1. B₂NP(112̄0) slab in R3m, No. 160, thickness t = 8.7 Å: PBE ionization potential 4.83 eV
2. ordered Si₁.₅Ge₀.₅C(100) slab in Imm2, No. 44, thickness t = 9.7 Å: PBE+D3(BJ) ionization potential 5.24 eV
3. Cd3SSe2 in Immm, (001) surface, 17.7 Å film: HSE06 ionization potential 5.39 eV
4. InGaAs2 in P3m1, (11-20) surface, 6.2 Å film: r2SCAN ionization potential 5.46 eV
5. Ta2O5 in Pmmn, (010) surface, 19.5 Å film: revTPSS ionization potential 5.59 eV
6. GeSi₃C(010) slab in Cm, No. 8, thickness t = 3.5 Å: r2SCAN ionization potential 5.31 eV
7. InGaO₃(0001) slab in R3̄, No. 148, thickness t = 14.1 Å: PBEsol ionization potential 6.21 eV
8. wurtzite gallium phosphide(112̄0) slab in P6₃mc, No. 186, thickness t = 5.7 Å: PBEsol ionization potential 5.68 eV [measured: GaP (F-43m): ionisation energy 5.86 eV]
9. β-germanium nitride(0001) slab, thickness t = 7.7 Å: PBE ionization potential 5.92 eV
10. HfSnO₄(100) slab in P4̄2₁m, No. 113, thickness t = 7.3 Å: PBE ionization potential 7.75 eV
11. ordered GeS₀.₂Te₀.₈(010) slab in Cm, No. 8, thickness t = 4.1 Å: PBE ionization potential 4.45 eV
12. ordered InP₀.₅As₀.₅(112̄0) slab in R3m, No. 160, thickness t = 8.5 Å: PBEsol+D3 ionization potential 5.04 eV
13. alpha-GeTe in R3m, (11-20) surface, 4.2 Å film: PW91 ionization potential 4.47 eV
14. BaBiS₂F, 2D form: PBEsol ionization potential 5.31 eV
15. Sb₂Te₃ (antimony telluride) in R3̄m, No. 166, 2D form, 2-layer stack: r2SCAN+D3(BJ) ionization potential 4.69 eV
16. SnGeNBr, 2D form: SCAN ionization potential 5.55 eV
17. β-ruthenium tetraphosphide(001) slab in P1̄, No. 2, thickness t = 11.7 Å: PBE0@PBE (remark: doubtful: the step to a band edge, which was taken from another method's bands, may not hold here) ionization potential 5.75 eV
18. Al₃InGa₂TeSe₅, 2D form: PBE+D4 (remark: doubtful) ionization potential 5.80 eV
19. ordered Mg₀.₅Zn₀.₅O(110) slab in P4/mmm, No. 123, thickness t = 8.6 Å: HSE06 ionization potential 5.64 eV
20. KAgO₂(010) slab in P2₁/c, No. 14, thickness t = 5.6 Å: HSE06@PBE (remark: doubtful: the step to a band edge, which was taken from another method's bands, may not hold here) ionization potential 5.50 eV
21. GeSe₂ (germanium diselenide), 2D form: LDA ionization potential 4.65 eV
22. RbBiO₂(001) slab in C2/c, No. 15, thickness t = 10.1 Å: PBE ionization potential 4.34 eV
23. ordered WSe₀.₂₅S₁.₇₅ in R3m, No. 160, 2D form, 2-layer stack: PBE+D3(BJ) (remark: doubtful) ionization potential 5.35 eV
24. Al2InGaSe4, sheet: HSE06@PBE (remark: doubtful) ionization potential 6.35 eV